Calculated properties

According to HSE06+D3(BJ), As₄Se₂S₃ in No. 15 has an effective mass of electrons of 0.51 m0.

According to PBEsol+SOC, Sr₂FeAsO₆ in No. 87 (FM) (remark: doubtful: the gap is so narrow that the bands may be inverted) has an effective mass of electrons of 0.59 m0.

At the LDA level, Sr₂CaNAs in No. 74 (remark: doubtful: the gap is so narrow that the bands may be inverted) shows an effective mass of electrons of 0.12 m0.

At the WC level, Ag₂SbOF₅ in No. 44 shows an effective mass of electrons of 0.55 m0.

According to GGA-PBEsol, Pb2Mg2SSe3 in P3m1 has an effective mass of electrons of 0.42 m0.

According to HSE, lithium antimonate (LiSbO₃) in No. 167 has an effective mass of electrons of 0.47 m0.

At the HLE17 level, scandium oxyorthosilicate (Sc₂SiO₅) in No. 62 shows an effective mass of electrons of 2.33 m0.

At the LAK level, RbY₂TlSe₄ in No. 187 ((11-20)-plane biaxial strain: +2%, cell clamped out of plane) (remark: doubtful) shows an effective mass of electrons of 1.90 m0.